Calculated properties

Crystal	Space group	System	Theory	Remark	Result
MoSi2	I4/mmm, tetragonal	point defect Bi_Si	r2SCAN	-	Bader charge of Bi 0.03 e; magnetic moment of Bi 0 μB; relaxation volume 13.6 Å³; shortest Bi-Mo distance 2.67 Å; shortest Bi-Si distance 2.74 Å
the reaction AlClI2* → AlClI* + I* on Al-terminated D023-ZrAl3(110)	-	-	r²SCAN+rVV10//rev-vdW-DF2	the same calculation in rev-vdW-DF2 missed its lab check; the saddle is mainly another motion than the bond's breaking	activation barrier from the adsorbed reactant 0.04 eV; energy of the transition state relative to the gas-phase reactant -2.57 eV
ferroelectric orthorhombic (Pca2_1) Hf0.5Zr0.5O2(111) sandwiched between short-circuited Pt(111) electrodes	-	6 cation planes thick, ordered alloy, fcc Pt strained to fit the film, abrupt single-domain model, polarization counted from cubic fluorite, with Ta in place of all the outermost cations and 1/2 O added for each outermost cation at its top interface	LDA on r²SCAN+rVV10 geometries	not checked against measurements; an electrode reconstructed; such voltages were far off in lab checks, mostly with the wrong sign	built-in voltage (top electron barrier minus bottom, at zero displacement field) -0.31 V
Cu	Fm-3m, cubic	brittle cleavage along a (111) sheet of S solutes occupying Cu lattice sites, 18.09 S atoms/nm² (1 per primitive in-plane cell), charge-neutral supercell, cleaved between atomic layers 2.06 Å apart	r2SCAN	not checked against measurements	relaxed work of separation (both faces together) 0.927 J/m²
Al(C2H5)3* → Al(C2H5)2* + C2H5* over Al3Sc(111) terminated by Al and Sc, N(CH3)2 precoverage 3.4 nm⁻²	-	periodic surface cell of 1.16 square nanometres	optB88-vdW//rev-vdW-DF2	the same calculation in rev-vdW-DF2 missed its lab check on clean surfaces' barriers; the layer rearranges into a higher form than its reference, and a lower one may exist; any barrier to entering the layer is left out	energy of the transition state relative to the gas-phase reactant 0.08 eV
bare monoclinic HfO2(-111)	-	C atom (bonded to 2 H and 2 C; one of 2 alike) of intact adsorbed BuSH, coverage 0.76 per nm²	HSE06 ΔSCF on r²SCAN+rVV10 geometries	not checked against measurements	core-level C 1s binding-energy shift (relative to C bonded to 2 H and 2 C in gaseous BuSH, the lower in binding energy of 2 such) -0.73 eV
OH/H-terminated Ge(100)-(2×1) (one of each per dimer, all OH on the same side of the dimer row)	-	band of the Ge-O stretch of OH bonded to Ge and Hf (one mode per cell) at the reacting site after the step O-H* + HfCl4 → O-HfCl3* + HCl, slab model with a cell area of 1.3 nm²	r²SCAN+rVV10	the product may have lower forms	share of the named motion in the band 76 %
α-cristobalite SiO2 (101) with silanol number α_OH = 4.9 nm⁻² (single silanols)	-	surface O atom (bonded to Si, and to Sb of the adsorbate; 0.4 Å below the adsorbate-free surface's top heavy atom) beside the adsorbed product of the step O-Sb(OEt)2* + Sb(SiMe3)3 → O-Sb(OEt)(Sb(SiMe3)2)* + SiMe3(OEt) (earlier: Sb(OEt)3 binds at O-H and loses OEt as EtOH), surface coverage 0.61 nm⁻²	r²SCAN on r²SCAN+rVV10 geometries	the product may have lower forms; less sure, as electrons probably drifted into a level that the hole pulls down	Bader charge of O (with the core hole, counting its charge) -0.87 e
monoclinic ZrO2	P21/c, monoclinic	H_i–Y_Zr pair, charge +1, spin 1/2, about C1 symmetry, nucleus: O with 2 Zr at 2.08 to 2.13 Å, 1 O at 2.31 Å and 1 Y at 2.47 Å, with the most spin	PBEsol on HSE06 geometries	a lower, rearranged state exists	isotropic ¹⁷O hyperfine coupling a -33.2 MHz; axial ¹⁷O hyperfine coupling b (A∥ = a + 2b) -62.9 MHz; quadrupole coupling eQVzz/h of ¹⁷O -6.92 MHz; net spin on the atom (in its Voronoi cell) 0.421 electrons
clean In0.5Ga0.5As(110) surface	-	surface Ga atom (bonded to 3 As, and to O of the adsorbate; 0.6 Å below the adsorbate-free surface's top heavy atom) beside intact adsorbed iPrOH, surface coverage 0.69 nm⁻²	HSE06 ΔSCF on r²SCAN+rVV10 geometries	its lab check passed, but had no case like this; the alloy is an ordered stand-in	core-level Ga 2p3/2 binding-energy shift (relative to the substrate's own line) 0.12 eV
SnF4(001)	-	ligand transfer F* + GeCl4 → Cl* + GeFCl3, which hands Cl to a top Sn atom (originally bonded to 6 F), 1.65 nm² cell	HSE06-D3(BJ)//r²SCAN+rVV10	r2SCAN+rVV10 missed its lab check on barriers	activation barrier (from the adsorbed state) 1.01 eV; transition-state energy (relative to the separated reactants) 0.66 eV; reverse barrier (from the adsorbed products) 1.38 eV; overall barrier (largest rise from any state to a later one, desorption included) 1.01 eV
amorphous In-Ga-Zn-O (In:Ga:Zn = 1:1:2)	-	In atom (neighbours O at 2.04, 2.06, 2.06 and 2.11 Å; nearest metal Zn at 2.91 Å; 5.27 Å from the defect) at an O vacancy with one H 4.3 Å away (charge 0; as H on metal; the missing O was bonded to 2 In and 2 Zn; the metals nearest to the vacant site are Zn at 1.9 Å, In at 2.1 Å, Zn at 2.2 Å, Zn at 2.6 Å and Zn at 3.2 Å)	HSE06 on r²SCAN geometries	not checked against measurements; a learned potential made the glass; it may ionize in a larger cell; this method's Ga and In couplings were 30 to 70% too small in two measured radicals; the isotropic part lacks core polarization; this form is never the stable one in HSE06	isotropic ¹¹⁵In hyperfine coupling 75.3 MHz; principal ¹¹⁵In hyperfine value (smallest in size) 74.0 MHz; principal ¹¹⁵In hyperfine value (middle in size) 74.5 MHz; principal ¹¹⁵In hyperfine value (largest in size) 77.4 MHz
A-La2O3	-	point defect Bi_La, charge +1, spin 1/2, about C3v symmetry, nucleus: O with 5 La at 2.53 to 2.77 Å, 3.15 Å from the atom with the most spin, mean of 3 alike	r²SCAN on HSE06 geometries	this charge is never the stable one; in a test radical the isotropic part was over 25% off the all-electron value	isotropic ¹⁷O hyperfine coupling a -13.1 MHz; axial ¹⁷O hyperfine coupling b (A∥ = a + 2b) -12.0 MHz
polar orthorhombic Hf0.5Zr0.5O2 (space group Pca2_1) with 6.25% of the cations replaced by Ge and 6.25% by Ce	-	at zero stress, one Hf14Zr14Ge2Ce2O64 SQS realization, spatially uniform switching, roles of polar and spacer layers exchanged	LDA	not checked against measurements	energy of the reversed state relative to the start, with the dopants left in place -7.5 meV per formula unit; spontaneous polarization (half the charge switched along c) 45.9 μC/cm²
prereaction complex for the ligand exchange ZrCl4(g) + Ga(CH3)3(g) → Zr(CH3)Cl3(g) + Ga(CH3)2Cl(g)	-	in the singlet electronic state	r²SCAN-D4//ωB97X-D3(BJ)	not checked against measurements	enthalpy at 298 K relative to the separated reactants -37.3 kJ/mol
Pd filling a single Ni vacancy 0.7 Å beneath the δ-Ni2Si(100) surface with Ni termination	-	c > a > b cell setting	r²SCAN+rVV10 on rescaled rev-vdW-DF2 geometries	the same calculation in rev-vdW-DF2 missed its lab check on pure metals; the clean slab may be magnetic	substitution energy (Pd taken from solid Pd, Ni returned to ferromagnetic solid Ni) -0.23 eV
surface step cyclo-CH2CHCHCH2CHCHCHCH* → cyclo-CCH2CHCHCHCHCH2CH* + H* on θ-CuAl2(101) (Al/Cu termination)	-	-	RPBE//rev-vdW-DF2	not checked against measurements; the surface itself rearranges	reaction energy (each species adsorbed separately) 0.13 eV
ordered Hf0.5Zr0.5O2	Pc, monoclinic	H_i–V_O pair, on the O sublattice with 1 Hf and 2 Zr neighbours, average bond length 2.11 Å, total magnetization 0 μB for q = +1 and 1 μB for q = 0	HSE06	one charge is never the lowest (negative U); the host also self-traps holes; such values missed their lab check	emission width at 0 K (hole capture at charge 0) 0.51 eV
a-Ga-Zn-O (cation ratio Ga:Zn = 2:1)	-	Ga atom (neighbours O at 1.78, 1.87, 1.94 and 1.95 Å; nearest metal Ga at 2.84 Å; 3.63 Å from the defect) at an O vacancy (charge +2; the missing O was bonded to 3 Ga; nearest metals Ga at 2.3 Å, Ga at 2.4 Å, Ga at 2.7 Å, Zn at 2.9 Å and Ga at 3.1 Å)	HSE06 ΔSCF on r²SCAN geometries	not checked against measurements; a learned potential made the glass; includes a lasting rearrangement of the glass; without the cell's charged background, about 0.2 eV higher per unit of positive charge	core-level Ga 2p binding-energy shift (relative to its element's mean in the defect-free film) 1.14 eV
rutile TiO2 with 1 Lu for Ti and 1 Ta for Ti in 16 formula units	-	lowest arrangement found, stress-free, space group Cm, the ideal rutile cell's axes a ≤ b, single domain at 0 K and fixed strain	PBEsol	the same calculation in r2SCAN+rVV10 missed its lab check; the rutile cell can't hold a distortion that may lower it; functionals disagree on how polar it is; undoped rutile TiO2 comes out much too soft	lowest principal static permittivity 197; middle principal static permittivity 222; highest principal static permittivity 325
Zn_6 adsorbed on 4H-SiC(0001) precovered with 1 ML of H (one atop each topmost Si)	-	lowest-energy structure found, unreacted with the surface	rev-vdW-DF2	the same calculation in r2SCAN+rVV10 missed its lab check; a larger cell may hold a lower, longer shape	binding energy per atom against isolated adatoms (positive if bound) 0.17 eV; energy to detach one atom as an isolated adatom 0.21 eV; energy per atom relative to the bulk metal 0.84 eV; binding energy per atom against free atoms (positive if bound) 0.26 eV; energy to split into adsorbed clusters of 4 and 2 atoms 0.33 eV; energy to split into adsorbed clusters of 3 and 3 atoms 0.50 eV
antipolar orthorhombic (Pbca) HfO2 with Gd on 6.25% of the cation sites and compensating vacancies on 1.56% of the O sites	-	clamped to the polar phase's (001) plane at -1% biaxial strain, in its own lowest orientation, one quasi-random Hf30Gd2O63 cell	r²SCAN+rVV10	-	volume per cation site 33.08 Å³; mean in-plane stress (positive if tensile) -3.8 GPa
ZnGaInO4	P2/m, monoclinic	F_i–Li_Zn pair, Ga and Zn ordered in rows, charge -1, spin 1/2, about C1 symmetry, nucleus: O with 1 Ga at 1.86 Å and 2 Zn at 1.98 to 2.03 Å, 2.31 Å from the atom with the most spin	HSE06	-	principal ¹⁷O hyperfine value (smallest in size) -20.2 MHz; principal ¹⁷O hyperfine value (middle in size) -20.3 MHz; principal ¹⁷O hyperfine value (largest in size) -132 MHz; core-polarization part of the isotropic ¹⁷O hyperfine coupling 31.6 MHz
fluorinated α-Al2O3(0001), with 10.2 F per nm²	-	ligand transfer F* + Al(CH3)3 → CH3* + AlF(CH3)2, which hands CH3 to a top Al atom (originally bonded to 2 O and 2 F; already with 1 CH3 in place of as many F), 1.37 nm² cell	rev-vdW-DF2//r²SCAN+rVV10	not checked against measurements; the ligand ends on another atom; the starting surface has a lower form	reaction energy (from the separated reactants to the separated products) -0.44 eV
Ru substituting for Co at the coincidence interface of Si-terminated CoSi2(111) with N-terminated WC-type TaN(0001)	-	solute coverage 1 atom per 0.86 nm², 7:12 coincidence cell, 10.9° rotation, TaN strained -2.2% and -2.2%	PBEsol	the same calculation in r2SCAN missed its lab check; an idealized interface, with no sites tried inside the TaN; a lower structure may exist; the clean interface may be only metastable; the conductor would break within itself first; the fracture surfaces are metastable	Rice-Wang change in the work of separation per solute atom (negative if embrittling) (solute on the CoSi2 fracture surface) 0.61 eV
zircon (ZrSiO4)	-	H_i–Al_Si pair, net charge 0 e	r2SCAN	such values missed their lab check	initial-state O 1s binding-energy shift from the perfect crystal (one atom 0.9 Å from the defect's centre) 1.25 eV; initial-state O 1s binding-energy shift from the perfect crystal (one atom 1.9 Å from the defect's centre) -0.65 eV; initial-state O 1s binding-energy shift from the perfect crystal (one atom 2.1 Å from the defect's centre) -0.50 eV; initial-state O 1s binding-energy shift from the perfect crystal (one atom 2.6 Å from the defect's centre, the lower in value of 2 sorts there) -0.63 eV; initial-state O 1s binding-energy shift from the perfect crystal (one atom 2.6 Å from the defect's centre, the higher in value of 2 sorts there) 0.20 eV; initial-state O 1s binding-energy shift from the perfect crystal (one atom 2.7 Å from the defect's centre) 0.09 eV
In0.5Ga0.5P(001)-(2×2):H	-	band of the symmetric C-H stretch of CH3 bonded to Zn (one mode per cell) at the reacting site after the step Zn(CH3)2(g) + H* → ZnCH3* + CH4(g) (at a surface P atom; with one H on each dimer), slab model with a cell area of 1.3 nm²	PBEsol	the product may have lower forms	harmonic wavenumber 2961 cm-1
•Si≡(Ge,O,Si) dangling bond near the interface of the HfO2/SiO2/Si0.75Ge0.25(001) stack with the Si0.75Ge0.25 strained to Si	-	0.6 Å into the Si0.75Ge0.25 from interface 1, the upper (001) face of Si0.75Ge0.25 against SiO2, total charge 0, reaction: Si• + H2O → Si-OH + H	HSE06	one path at one site in one model; the released atom ends up bonded, not free; an end point may not be fully relaxed; not checked against measurements	energy of the transition state relative to the neutral dangling bond alone and H2O in the gas 0.53 eV
aqueous cleavage of the Ge-O bond in Ge(GeH3)3-OGeH3 (cluster model of germanium's native oxide) by HCl	-	with 3 extra water molecules treated explicitly, 1 mol L⁻¹ preassembled etchant, via an associative pathway	ωB97M-V/C-PCM//B3LYP-D4	this method missed its lab check; the change with temperature is unreliable; rough, as its top isn't a saddle	log10 of the Eyring rate per bond in s⁻¹ (80 °C, 1 mol/L of preassociated etchant) 6.8
wurtzite GaN	P63mc, hexagonal	Mn_Ga–As_N pair, q = +1, S = 3/2, approximate Cs symmetry	DD-PBE0 on HSE06 geometries	-	net spin on all the As atoms -0.16 electrons; net spin on all the Ga atoms 0.08 electrons; net spin on all the Mn atoms 3.10 electrons; net spin on all the N atoms -0.02 electrons
Rh atom dissolved interstitially in amorphous SiBCN with 8% H content	-	in charge state -1, E_F = (E_VBM + E_CBM)/2, averaged over the most favourable site per cell	r²SCAN+rVV10 on r²SCAN geometries	not checked against measurements; the glass is a bond-switching model; the guest binds to a flaw of the glass in some cells; the glass settled further in some cells	solution energy (against bulk Rh) 0.22 eV; solution energy (against a free Rh atom) -5.57 eV
amorphous In-Ga-Zn oxide (In:Ga:Zn = 1:3:2)	-	O atom (neighbours Ga at 1.87 Å (which has 4 O), Ga at 1.88 Å (4 O), In at 2.16 Å (5 O); 2.72 Å from the defect) at an O vacancy (charge +2; the missing O was bonded to 2 In and 1 Ga; nearest metals In at 2.2 Å, Ga at 2.8 Å, In at 3.0 Å, Zn at 3.2 Å and Ga at 3.3 Å)	LAK with a full core hole on r²SCAN geometries	such values missed their lab check; a learned potential made the glass	shift of the onset of the O K-edge absorption (relative to the same atom without the defect) -0.29 eV; shift of the centroid of the O K-edge absorption (relative to the same atom without the defect) -0.19 eV